* methylated amorphous SiO2 (a model of SiOCH), with 2.8 Si-CH3 and 1.4 OH per nm², reaction Ru(tmm)(CO)3 → Ru(tmm)(CO)2* + CO (Ru(tmm)(CO)3 = tricarbonyl(trimethylenemethane)ruthenium) at a full inhibitor layer of butyl(dimethylamino)dimethylsilane (bound by SiMe2(nBu)(NMe2) + H* → SiC6H15* + C2H7N; 0.7 per nm²), 1.45 nm² cell: ωB97M-V//r2SCAN+rVV10 (remark: not checked against measurements; from a constrained structure, not a true saddle; one patch of a glass that a learned potential made; the slab may have a lower form) transition-state energy referenced to the reactants at infinite separation 1.07 eV, barrier height measured from the adsorbed state 1.77 eV, ΔE$_{TS}$ = E$_{TS}$(with inhibitor) − E$_{TS}$(without inhibitor), best site on each surface -0.05 eV